compound & symmetry & system & functional & result \\
\hline
Cu$_2$ZrTe$_3$(20-1) surface & C2/m & Te-terminated, with Te and Zr beneath & r2SCAN+rVV10 & surface formation energy 0.33 J m⁻² \\
KCu3Te2 & C2/m & Cu vacancy, site 4i at 0.09 0 0.41, in the growth that favours it most & r2SCAN with HSE06 band edges & defect formation energy at mid-gap -0.49 eV \\